Relaxed structures from a DFT study of the reaction Si-C + HBr → Si-Br + H-C of one molecule with one Si-C bond in amorphous SiOCN with 11% H (modelled as Si40O40N18C10H14)

They can include metastable forms, forms that only their symmetry keeps from distorting, and reference structures, such as a clean host or a free molecule. Many lattices were held, and may come from another functional. Learned potentials proposed many of the starting structures, and made any amorphous part.

A cell of the film after the reaction (1 Br, 10 C, 15 H, 18 N, 40 O and 40 Si atoms), relaxed in r2SCAN+rVV10:
124
Lattice="11.2097 -0.1051 0.1623 -0.1026 11.5566 -0.0833 0.1609 -0.0828 11.475" pbc="T T T"
Si 4.368 4.372 0.122
Si 5.125 7.077 0.122
O -0.006 1.184 0.295
O 10.222 9.03 0.441
Si 0.499 9.788 0.419
Si 3.416 9.283 0.495
C 6.124 0.971 0.615
Si 8.188 7.176 0.569
N 1.815 8.696 0.614
C 6.642 6.15 0.709
Si 7.893 0.321 0.948
Si 4.272 0.611 0.98
H 0.379 3.637 0.979
H 6.262 1.974 1.056
O 4.49 8.21 1.082
O 8.83 1.646 1.274
O 3.8 10.638 1.328
H 1.656 8.138 1.455
Si 10.414 1.626 1.738
N 0.07 3.187 1.838
N 4.775 4.261 1.868
O 8.8 7.181 2.038
O 0.473 10.377 1.97
O 3.904 1.721 2.188
O 7.766 10.889 2.166
Si 6.092 5.344 2.264
N 7.561 4.605 2.803
Si 8.709 5.904 3.029
Si 4.407 3.045 3.094
O 10.124 5.195 3.057
N 10.463 0.697 3.166
Si 11.146 4 3.396
O 5.742 6.445 3.447
O 6.845 8.865 3.54
Si 10.847 10.667 3.461
Si 7.873 10.118 3.583
H 0.69 7.775 3.684
O 5.878 2.766 3.784
O 8.32 2.013 3.883
O 1.102 5.004 3.89
N 9.516 9.583 3.852
Si 7.384 3.334 3.958
Si 9.792 1.603 4.428
Si 6.651 7.473 4.352
C 8.394 6.811 4.542
H 2.362 3.038 4.615
O 10.668 2.962 4.556
C 0.256 7.637 4.684
O 0.53 10.897 4.712
C 3.402 3.365 4.768
Si 9.681 8.15 4.863
O 7.386 10.999 4.886
Si 0.553 5.871 5.209
H 3.853 2.53 5.336
H 0.798 8.328 5.345
N 7.842 3.99 5.468
Si 8.656 5.497 5.746
O 5.874 7.796 5.739
N 9.759 0.629 5.823
O 3.981 6.104 6.093
Si 3.142 4.693 6.213
N 10.317 5.213 6.151
Si 11.244 -0.102 6.344
Si 8.188 0.143 6.265
O 1.662 5.398 6.286
O 9.296 8.523 6.409
O 7.374 1.512 6.649
O 0.793 1.293 6.804
Si 7.726 3.088 6.925
Si 4.86 7.234 6.869
O 7.901 6.062 7.029
H 2.074 8.448 7.377
O 8.317 10.687 7.423
O 11.157 10.379 7.477
H 3.15 11.452 7.612
O 3.273 3.896 7.669
Si 10.454 4.452 7.69
O 4.252 8.532 7.676
H 0.749 7.354 7.781
Si 8.694 9.133 7.771
N 9.14 3.359 7.888
O 0.508 3.627 7.946
N 6.51 3.841 7.887
O 5.487 6.319 8.027
Si 6.864 5.507 8.115
C 1.382 8.157 8.161
Si 0.556 2.035 8.253
O 7.276 8.49 8.282
N 2.985 10.88 8.436
Si 0.28 9.543 8.664
O 10.515 5.667 8.798
Si 4.127 9.69 8.831
O 4.687 2.139 8.994
Si 3.237 2.936 9.019
H 1.949 7.737 9.001
N 1.999 1.723 9.085
Br 5.96 10.861 9.114
Si 6.095 2.884 9.244
C 9.802 8.662 9.194
N 10.363 1.509 9.434
O 7.451 1.935 9.419
Si 8.971 2.596 9.457
C 7.738 6.117 9.559
Si 9.527 6.684 9.569
Si 7.051 7.803 9.735
Si 2.402 0.21 9.853
O 5.51 7.744 10.17
C 0.726 10.698 10.175
O 3.622 9.393 10.349
N 5.947 3.9 10.619
Si 10.627 0.294 10.658
C 3.032 3.617 10.768
N 8.768 3.733 10.766
H 2.327 4.458 10.788
Si 9.235 9.4 10.821
Si 7.383 4.845 10.859
H 6.31 1.079 11.017
N 9 11.097 11.047
O 3.407 0.647 11.126
H 9.619 4.193 11.088
O 9.665 6.465 11.208
N 7.842 8.485 11.171
H 2.558 2.771 11.267
O 4.159 5.871 11.396

A cell of the film with the gas or its products, at a minimum along the reaction's path (1 Br, 10 C, 15 H, 18 N, 40 O and 40 Si atoms), relaxed in r2SCAN+rVV10:
124
Lattice="11.8071 -0.0246 -0.1788 -0.0242 11.4162 0.0065 -0.1796 0.0069 11.4107" pbc="T T T"
O 10.549 7.298 -0.12
Si 10.013 10.049 -0.073
Si 5.189 6.126 -0.006
O 5.866 7.639 -0.034
C 0.71 0.714 0.077
C 2.222 3.401 0.076
Si 8.99 7.474 0.32
Si 7.678 4.683 0.374
C 3.294 6.499 0.377
Si 10.75 3.849 0.494
H 3.794 10.514 0.55
N 1.502 9.258 0.669
C 4.242 9.529 0.654
O 3.994 1.205 0.792
Si 1.253 2.252 1.131
N 6.078 5.011 1.081
Si 2.924 8.334 1.13
Si 2.615 5.028 1.347
H 5.097 9.585 1.34
C 9.161 4.239 1.407
N 10.818 9.941 1.444
Si 0.66 10.589 1.398
O 11.729 3 1.531
H 9.02 3.292 1.946
N 9.158 7.612 2.012
H 9.27 5.03 2.163
Si 3.844 1.579 2.357
O 2.284 2.134 2.425
O 3.831 4.692 2.408
H 0.294 5.33 2.399
Si 5.371 4.178 2.451
H 8.3 7.755 2.546
Si 10.431 8.657 2.532
O 5.118 2.549 2.582
C 1.337 5.456 2.685
O 2.691 8.014 2.724
O 0 7.873 2.938
O 1.252 11.01 2.864
Si 1.403 7.186 3.331
O 3.779 0.359 3.417
H 1.539 4.724 3.479
H 4.372 8.048 3.484
H 8.358 1.691 3.649
N 6.343 4.362 3.822
Br 5.779 8.02 3.824
H 6.608 5.321 4.049
O 9.867 9.176 3.969
H 9.255 3.151 4.059
Si 2.299 11.385 4.105
C 8.576 2.391 4.47
H 1.642 2.221 4.606
O 10.331 0.189 4.914
O 1.557 7.476 4.931
O 2.539 9.99 4.916
Si 7.024 3.289 5.001
C 1.663 1.313 5.224
Si 10.406 10.019 5.228
H 0.606 1.058 5.362
Si 9.518 1.384 5.699
O 5.995 2.236 5.716
Si 1.57 8.936 5.662
O 0.102 9.597 5.716
H 8.836 7.498 5.761
O 7.488 4.344 6.114
H 0.706 6.249 6.189
N 8.078 7.022 6.24
O 9.469 9.677 6.506
O 10.654 2.166 6.581
O 9.936 4.97 6.65
O 8.467 0.639 6.702
Si 8.391 5.432 6.834
Si 2.306 1.855 6.907
O 3.867 1.484 7.05
N 0.731 5.598 6.965
N 6.793 9.69 6.977
O 2.349 3.48 7.081
Si 5.419 1.884 7.194
O 5.569 7.263 7.172
Si 7.02 7.984 7.196
O 2.034 8.634 7.155
Si 8.292 10.54 7.242
O 3.55 5.815 7.28
Si 2.187 5.002 7.604
Si 11.185 5.082 7.679
O 4.03 10.211 7.786
O 6.036 0.568 7.915
Si 11.48 2.053 7.982
N 1.185 1.243 8.131
Si 5.609 10.429 8.076
O 5.784 3.126 8.166
Si 4.572 6.613 8.28
O 7.964 5.293 8.389
Si 2.843 9.267 8.393
N -0.061 3.676 8.75
O 10.651 6.16 8.799
N 7.552 7.834 8.849
O 8.453 10.429 8.856
O 10.634 1.09 8.983
N 2.069 5.224 9.329
C 3.661 7.908 9.31
N 1.736 10.135 9.426
Si 7.283 6.286 9.478
Si 5.813 3.821 9.62
C 5.492 5.638 9.603
Si 1.603 0.428 9.655
Si 7.591 9.313 9.701
N 5.927 9.834 9.683
O 3.052 1.148 9.857
Si 0.966 4.177 10.145
Si 2.404 6.747 10.093
N 0.849 7.498 10.119
O 11.015 9.72 10.215
Si 11.278 6.486 10.259
O 4.697 3.077 10.519
O 7.188 3.659 10.532
Si 0.733 9.159 10.464
Si 10.606 1.174 10.605
Si 4.835 8.814 10.558
O 10.137 2.696 10.862
Si 3.436 2.243 10.983
N 11.603 4.974 11.013
N 7.969 6.18 11.045
O 9.446 0.196 11.151
N 8.441 9.073 11.153

A cell of the film after the reaction (1 Br, 10 C, 15 H, 18 N, 40 O and 40 Si atoms), relaxed in r2SCAN+rVV10:
124
Lattice="11.8071 -0.0246 -0.1788 -0.0242 11.4162 0.0065 -0.1796 0.0069 11.4107" pbc="T T T"
O 5.912 7.787 -0.054
C 0.728 0.852 -0.012
Si 5.221 6.277 -0.023
C 2.249 3.542 0.055
Si 9.009 7.61 0.272
Si 10.739 3.965 0.435
Si 7.691 4.818 0.358
C 3.351 6.666 0.381
N 1.582 9.425 0.527
H 3.876 10.671 0.604
C 4.31 9.677 0.688
O 3.997 1.354 0.755
Si 1.262 2.369 1.084
N 6.091 5.141 1.072
Si 2.962 8.487 1.119
Si 0.673 10.684 1.245
Si 2.655 5.165 1.307
N 10.841 10.049 1.344
C 9.168 4.347 1.376
H 5.156 9.703 1.385
O 11.722 3.104 1.459
H 9.015 3.394 1.9
N 9.177 7.743 1.962
H 9.308 5.124 2.14
H 0.301 5.554 2.108
Si 3.809 1.656 2.336
O 2.238 2.164 2.401
Si 5.375 4.261 2.431
O 3.846 4.81 2.389
C 1.299 5.573 2.537
H 8.333 7.887 2.512
Si 10.456 8.794 2.467
O 5.071 2.64 2.603
O 2.64 8.123 2.663
O 1.288 10.958 2.705
O 0.006 8.002 2.916
O 3.784 0.351 3.306
H 1.339 4.792 3.305
Si 1.398 7.254 3.258
H 8.423 1.719 3.595
N 6.417 4.421 3.761
H 6.773 5.362 3.931
O 9.873 9.337 3.888
Si 2.347 11.16 3.913
H 9.339 3.181 3.953
C 8.662 2.436 4.395
O 2.641 9.778 4.723
O 10.472 0.256 4.928
H 1.062 1.626 4.88
Si 7.125 3.359 4.942
O 1.558 7.386 4.883
C 1.593 0.739 5.197
Si 10.481 10.072 5.184
Br 2.603 3.582 5.251
Si 9.624 1.467 5.645
H 8.812 7.59 5.641
Si 1.626 8.855 5.585
O 0.143 9.51 5.635
O 6.099 2.325 5.69
H 0.961 0.126 5.823
H 2.497 0.955 5.769
O 7.622 4.418 6.037
H 0.911 6.052 6.085
N 8.088 7.118 6.174
O 10.715 2.321 6.516
O 9.532 9.749 6.461
O 8.563 0.733 6.649
O 10.024 5.132 6.602
Si 8.461 5.542 6.781
N 6.856 9.803 6.918
N 0.868 5.564 6.974
O 3.981 1.625 7.097
O 2.121 8.7 7.093
Si 5.557 2.008 7.183
Si 2.568 2.364 7.24
O 5.591 7.44 7.159
Si 7.071 8.099 7.151
Si 8.365 10.636 7.186
O 3.563 6.065 7.331
Si 11.257 5.202 7.655
O 4.088 10.344 7.701
Si 2.298 5.206 7.813
O 6.14 0.671 7.878
Si 11.537 2.221 7.919
N 1.276 1.483 8.042
Si 5.667 10.541 8.017
O 5.917 3.249 8.147
O 2.813 3.68 8.116
O 8.004 5.411 8.331
Si 4.62 6.818 8.308
Si 2.886 9.419 8.318
O 10.713 6.314 8.733
N -0.037 3.811 8.759
N 7.61 7.945 8.8
O 8.506 10.532 8.801
O 10.723 1.203 8.896
C 3.69 8.112 9.33
N 1.728 10.314 9.276
N 1.987 5.524 9.448
Si 7.332 6.399 9.436
Si 1.633 0.596 9.572
Si 5.845 3.959 9.593
C 5.531 5.784 9.582
Si 7.626 9.429 9.644
N 5.969 9.957 9.631
O 3.092 1.278 9.817
Si 2.411 6.995 10.145
N 0.843 7.695 10.077
O 11.028 9.892 10.13
Si 0.976 4.344 10.159
Si 11.306 6.639 10.209
Si 0.75 9.346 10.352
Si 10.631 1.307 10.52
O 4.739 3.2 10.486
O 7.213 3.802 10.512
Si 4.878 8.984 10.564
O 10.138 2.823 10.78
Si 3.458 2.39 10.943
N 11.574 5.118 10.983
N 7.996 6.304 11.012
O 9.463 0.337 11.068
N 8.451 9.207 11.106
O 10.381 7.462 11.224
Si 9.841 10.194 11.256
